Computed values

With DFT-r2SCAN, we obtain for an O atom (bonded to 4 In; 3.61 Å from the defect) at interstitial H (charge +1; as a hydroxyl; nearest metals In at 2.4 Å, In at 2.7 Å, In at 2.8 Å, In at 2.9 Å and In at 3.7 Å) in In₂O₃ in the amorphous state (remark: not checked against measurements; a learned potential made the glass; without the cell's charged background, about 0.2 eV higher per unit of positive charge; with the core hole its sign may differ) an initial-state O 1s binding-energy shift (relative to its element's mean in the defect-free film) of 0.60 eV and an initial-state O 1s binding-energy shift (relative to the same atom without the defect) of 0.10 eV.
With DFT-r2SCAN, we obtain for an O atom (bonded to 3 In and 1 Ga; 3.10 Å from the defect) at interstitial H (charge -1; as a hydroxyl; nearest metals Ga at 2.4 Å, In at 2.5 Å, In at 2.7 Å, In at 2.9 Å and In at 3.0 Å) in a-InGaO (In:Ga = 2:1) (remark: not checked against measurements; a learned potential made the glass; the structure isn't a minimum in HSE06; it may ionize in a larger cell; metals trap two of the electrons, and in HSE06 such forms are almost never as stable as charge +1; without the cell's charged background, about 0.2 eV higher per unit of positive charge; with the core hole its sign may differ) an initial-state O 1s binding-energy shift (relative to its element's mean in the defect-free film) of 0.22 eV and an initial-state O 1s binding-energy shift (relative to the same atom without the defect) of 0.01 eV.
Calculations on an O atom (bonded to 2 In and 1 Ga; 2.74 Å from the defect) at interstitial H (charge -1; as a hydroxyl; nearest metals Ga at 2.4 Å, Ga at 2.5 Å, In at 2.6 Å, In at 2.9 Å and Ga at 3.3 Å) in amorphous In-Ga-Zn-O (In:Ga:Zn = 3:2:1) with DFT-r2SCAN (remark: not checked against measurements; a learned potential made the glass; metals trap two of the electrons, and in HSE06 such forms are almost never as stable as charge +1; without the cell's charged background, about 0.2 eV higher per unit of positive charge; with the core hole its sign may differ) yield an initial-state O 1s binding-energy shift (relative to its element's mean in the defect-free film) of -0.17 eV and an initial-state O 1s binding-energy shift (relative to the same atom without the defect) of 0.63 eV.
Calculations on an O atom (bonded to 3 In and 1 Ga; 3.87 Å from the defect) at an O vacancy with one H 3.7 Å away (charge -1; as H on metal; the missing O was bonded to 2 In and 2 Zn; the metals nearest to the vacant site are Zn at 1.8 Å, In at 2.0 Å, Zn at 2.3 Å, In at 2.7 Å and In at 3.4 Å) in amorphous In-Ga-Zn-O (In:Ga:Zn = 5:1:6) with DFT-r2SCAN (remark: not checked against measurements; a learned potential made the glass; it may ionize in a larger cell; metals trap two of the electrons, and in HSE06 such forms are almost never as stable as charge +1; without the cell's charged background, about 0.2 eV higher per unit of positive charge; with the core hole its sign may differ) yield an initial-state O 1s binding-energy shift (relative to its element's mean in the defect-free film) of 0.10 eV and an initial-state O 1s binding-energy shift (relative to the same atom without the defect) of 0.02 eV.
Calculations on an O atom (bonded to 3 In; 3.58 Å from the defect) at an O vacancy (charge +2; the missing O was bonded to 3 In and 1 Zn; nearest metals Zn at 2.1 Å, In at 2.3 Å, In at 2.4 Å, In at 2.6 Å and Ga at 3.8 Å) in amorphous In-Ga-Zn-O (In:Ga:Zn = 3:1:1) with DFT-r2SCAN (remark: not checked against measurements; a learned potential made the glass; without the cell's charged background, about 0.2 eV higher per unit of positive charge; with the core hole its sign may differ) yield an initial-state O 1s binding-energy shift (relative to its element's mean in the defect-free film) of -0.41 eV and an initial-state O 1s binding-energy shift (relative to the same atom without the defect) of 0.09 eV.
Calculations on an O atom (bonded to 3 Ga; 3.36 Å from the defect) at an O vacancy holding one H (charge -1; as H on metal; the missing O was bonded to 2 In and 2 Ga; nearest metals In at 1.6 Å, In at 2.1 Å, Ga at 2.2 Å, Ga at 2.3 Å and Zn at 3.4 Å) in amorphous In-Ga-Zn oxide (In:Ga:Zn = 2:3:1) with DFT-r2SCAN (remark: not checked against measurements; a learned potential made the glass; metals trap two of the electrons, and in HSE06 such forms are almost never as stable as charge +1; without the cell's charged background, about 0.2 eV higher per unit of positive charge; with the core hole its sign may differ) yield an initial-state O 1s binding-energy shift (relative to its element's mean in the defect-free film) of -0.38 eV and an initial-state O 1s binding-energy shift (relative to the same atom without the defect) of 0.00 eV.
With DFT-r2SCAN, we obtain for an O atom (bonded to 4 Zn; 3.84 Å from the defect) at an O vacancy holding one H (charge +1; as H on metal; the missing O was bonded to 2 In and 2 Zn; nearest metals Zn at 2.0 Å, In at 2.2 Å, Zn at 2.3 Å, In at 2.4 Å and In at 2.8 Å) in amorphous In-Zn oxide (In:Zn = 1:5) (remark: not checked against measurements; a learned potential made the glass; without the cell's charged background, about 0.2 eV higher per unit of positive charge; with the core hole its sign may differ) an initial-state O 1s binding-energy shift (relative to its element's mean in the defect-free film) of 0.14 eV and an initial-state O 1s binding-energy shift (relative to the same atom without the defect) of 0.04 eV.
With DFT-r2SCAN, we obtain for an O atom (neighbours In at 2.04 Å (which has 5 O), In at 2.11 Å (5 O), In at 2.14 Å (5 O); 2.62 Å from the defect) at an O vacancy (charge +2; the missing O was bonded to 4 In; nearest metals In at 2.1 Å, In at 2.4 Å, In at 2.4 Å, In at 2.7 Å and In at 3.6 Å) in amorphous In-Ga-Zn oxide (In:Ga:Zn = 10:1:1) (remark: not checked against measurements; a learned potential made the glass; without the cell's charged background, about 0.2 eV higher per unit of positive charge; with the core hole its sign may differ) an initial-state O 1s binding-energy shift (relative to its element's mean in the defect-free film) of -0.16 eV and an initial-state O 1s binding-energy shift (relative to the same atom without the defect) of 0.51 eV.
Calculations on an O atom (bonded to 3 In; 2.94 Å from the defect) at an O vacancy with one H 3.4 Å away (charge -1; as H on metal; the missing O was bonded to 1 In, 1 Ga and 2 Zn; the metals nearest to the vacant site are In at 1.4 Å, In at 2.1 Å, In at 2.1 Å, Zn at 3.0 Å and Ga at 3.4 Å) in amorphous In-Ga-Zn-O (In:Ga:Zn = 4:2:3) with DFT-r2SCAN (remark: not checked against measurements; a learned potential made the glass; metals trap two of the electrons, and in HSE06 such forms are almost never as stable as charge +1; without the cell's charged background, about 0.2 eV higher per unit of positive charge; with the core hole its sign may differ) yield an initial-state O 1s binding-energy shift (relative to its element's mean in the defect-free film) of -0.39 eV and an initial-state O 1s binding-energy shift (relative to the same atom without the defect) of -0.09 eV.
Calculations on an O atom (bonded to 3 Ga; 3.64 Å from the defect) at interstitial H (charge +1; as a hydroxyl; nearest metals Ga at 2.4 Å, Ga at 2.4 Å, Ga at 2.8 Å, Ga at 3.0 Å and Ga at 3.3 Å) in Ga₂O₃ in the amorphous state with DFT-r2SCAN (remark: not checked against measurements; a learned potential made the glass; without the cell's charged background, about 0.2 eV higher per unit of positive charge; with the core hole its sign may differ) yield an initial-state O 1s binding-energy shift (relative to its element's mean in the defect-free film) of 0.54 eV and an initial-state O 1s binding-energy shift (relative to the same atom without the defect) of 0.15 eV.
Calculations on an O atom (bonded to 1 Ga and 3 Zn; 2.98 Å from the defect) at an O vacancy (charge 0; the missing O was bonded to 1 Ga and 3 Zn; nearest metals Zn at 1.7 Å, Zn at 1.8 Å, Zn at 1.9 Å, Ga at 3.0 Å and Zn at 3.2 Å) in amorphous Ga-Zn oxide (Ga:Zn = 1:2) with DFT-r2SCAN (remark: not checked against measurements; a learned potential made the glass; includes a lasting rearrangement of the glass; with the core hole its sign may differ) yield an initial-state O 1s binding-energy shift (relative to its element's mean in the defect-free film) of 0.09 eV and an initial-state O 1s binding-energy shift (relative to the same atom without the defect) of -0.09 eV.
Calculations on an O atom (bonded to 3 Ga; 3.04 Å from the defect) at interstitial H (charge -1; as H on metal; nearest metals Ga at 1.7 Å, Ga at 1.8 Å, Ga at 2.8 Å, Ga at 3.0 Å and Ga at 3.6 Å) in a-GaZnO (Ga:Zn = 5:1) with DFT-r2SCAN (remark: not checked against measurements; a learned potential made the glass; usually not the lowest form at this charge; includes a lasting rearrangement of the glass; without the cell's charged background, about 0.2 eV higher per unit of positive charge; with the core hole its sign may differ) yield an initial-state O 1s binding-energy shift (relative to its element's mean in the defect-free film) of -0.19 eV and an initial-state O 1s binding-energy shift (relative to the same atom without the defect) of -0.05 eV.